Simulation summary

Crystal & System & Theory & Cl-Y separation at the saddle point (bond formed in the reaction) [Å] & Si-F separation at the saddle point (bond formed in the reaction) [Å] & r(Si-Cl) at the TS, bond broken [Å] & F–Y separation at the saddle point (shortest of 3 bonds broken in the reaction) [Å] & Length of the longest of 3 scissile F-Y bonds in the transition-state geometry [Å] & ν_imag of the transition state (lower bound) [cm-1] \\
\hline
fluorinated bixbyite Y2O3(111), with 3.1 F per nm² & ligand transfer F* + SiCl2(CH3)2 → Cl* + SiFCl(CH3)2, which hands Cl to a top Y atom (originally bonded to 3 O and 3 F), 1.94 nm² cell & r²SCAN+rVV10 & 4.08 & 1.94 & 2.24 & 2.45 & 2.96 & 77 \\